First-principles data

GaInAs2 in Pmc21, (110) surface, 10.7 Å film by r²SCAN-L => ionization energy 4.98 eV
Hf₂FePtSb₂(110) slab in No. 122, 6.6 Å thick by r2SCAN (remark: doubtful) => ionization energy 4.16 eV
Mg₂ZnN₂(110) slab in No. 139, 11.1 Å thick by HSE06 => ionization energy 4.85 eV
Sn3S4Se2 in C2/m, sheet, 2 layers by r²SCAN+D3(BJ) => ionization energy 6.45 eV
Rb₂MoO₂S₂(001) slab in No. 15, 12.7 Å thick by LDA => ionization energy 5.87 eV
SiN₂(001) slab in No. 205, 8.9 Å thick by WC => ionization energy 5.86 eV
SrCaMgAsSb(100) slab in No. 36, 4.5 Å thick by r2SCAN => ionization energy 3.51 eV
ScBiS3 in P21/m, (100) surface, 12.2 Å film by HSE06 => ionization energy 7.27 eV